First-principles data

## dried amorphous SiO2 surface with strained, exposed Si and a free OH density of 1.4 nm⁻², C atom (bonded to 3 C and Hf; one of 2 alike) of intact adsorbed Hf(MeCp)2Me(OMe), surface coverage 0.69 nm⁻²
HSE06 ΔSCF on r²SCAN+rVV10 geometries results
remark: not checked against measurements; one small patch, and a learned potential made the glass; the surface is metastable, as it has a lower form
core-level C 1s binding-energy shift (relative to C bonded to 3 C and Hf in gaseous Hf(MeCp)2Me(OMe)): -0.25 eV

## hydroxylated monoclinic HfO2(-111) surface (2.3 terminal OH/nm², 2.3 bridging OH/nm²), Cl atom (in Cl4Ta; bonded to Ta, and to Hf of the surface; Cl-Ta 2.44 Å, Cl-surface Hf 2.81 Å) of the adsorbed product of the step O-H* + TaCl5 → O-TaCl4* + HCl, surface coverage 0.76 nm⁻²
r²SCAN+rVV10 results
remark: the product may have lower forms
height z (z = 0 at the top heavy atom of the adsorbate-free surface): 0.9 Å

## SiH(ads) → H(ads) + Si(ads) on Mo(110) at 6.2 nm⁻² Br precoverage, 1.12 nm² surface supercell
harmonic transition-state theory on RPBE//rev-vdW-DF2 results
log10 of the forward rate constant in s⁻¹ at 200 °C: 7.9
log10 of the forward rate constant in s⁻¹ at 300 °C: 8.9
log10 of the forward rate constant in s⁻¹ at 400 °C: 9.6
log10 of the reverse rate constant in s⁻¹ at 300 °C, per site at unit coverages: 8.8

## monoclinic gallium sesquioxide, defect pair of substitutional N on the O site and substitutional Si on the Ga site, lowest formation energy configuration for each q
HSE06 results
remark: not checked against measurements
relaxation volume in charge state 0: -3.3 Å³
formation energy sensitivity to equibiaxial tensile strain in the (001) plane for the defect with charge 0, ∂E_form/∂ε: 35 meV/%
strain derivative of the defect formation energy under uniaxial tension along [100], charge state 0: -23 meV/%

## bare Ru(0001) slab, MoCl5 adsorbed on a full inhibitor layer of pyridine (bound by pyridine → pyridine*; 2.5 per nm²), 1.57 nm² surface unit cell
transition-state theory on optB88-vdW//r²SCAN+rVV10 results
remark: not checked against measurements; with estimated vibrations
molecular desorption activation energy from the local Arrhenius slope at 400 °C: 1.56 eV
log10 of the rate coefficient for molecular desorption in s⁻¹ at 250 °C: 3.6
log10 of the rate coefficient for molecular desorption in s⁻¹ at 400 °C: 6.9
log10 of the rate coefficient for molecular desorption in s⁻¹ at 550 °C: 9.1

## the reaction SiBr3I* → SiBr2I* + Br* on Si-terminated tetragonal MoSi2(112)
rev-vdW-DF2 results
remark: this method missed its lab check; an adsorbate has partly split
ETS − EIS, with the adsorbed reactant as initial state: 0.14 eV

## splitting of CH3CH* into CH3* and CH* on the Mo5Si3(110) surface with silicon as the outermost layer
rev-vdW-DF2 results
remark: not checked against measurements
ΔEr (each adsorbed species calculated separately): -0.13 eV

## gas-phase oxidative addition MoCp2 + HI → MoHCp2I
ωB97X-D3(BJ) results
298 K reaction entropy at 1 bar: -173.3 J/(mol K)
change in zero-point energy on reaction: 21.1 kJ mol⁻¹

## intermediate along the RhCl(PF3)2 + SiH2Cl2 → Rh(SiHCl2)(PF3)2 + HCl silylation pathway in the gas phase, singlet spin state, its reacting bonds limited to the old rhodium–chlorine and the new rhodium–silicon
r²SCAN-D4//ωB97X-D3(BJ) results
remark: not checked against measurements
ΔH(298 K) relative to separated reactants: -104.4 kJ mol⁻¹

## half-Heusler HfRuSb, structure optimized with r2SCAN
r²SCAN + spin-orbit coupling + Boltzmann transport with a constant mean free path results
remark: the same calculation in r2SCAN missed its lab check
ordinary Hall effect (OHE) coefficient at 295 K (weak field, negative for electrons): 2.26 ×10⁻¹⁰ m³/C

## anatase titanium(IV) oxide, defect pair of an interstitial H atom and an interstitial H atom, C_2h-symmetric defect with net charge +2
PBEsol at r²SCAN's lattice results
2nd-shortest H-O bond distance at the defect site: 0.991 Å
H···O distance from the other of the defect's two H atoms to the nearest acceptor it faces: 2.118 Å
shortest H–O bond length at the defect: 0.991 Å
H···O distance from one of the defect's two H atoms to the nearest acceptor it faces: 2.118 Å

## 4H-SiC [P63mc], Ti on Si's site next to interstitial H, 4H polytype, charge -1, Cs symmetry, local vibrational mode: the 3rd highest of 3
HSE06 at r²SCAN's lattice results
ν_harm: 1267 cm-1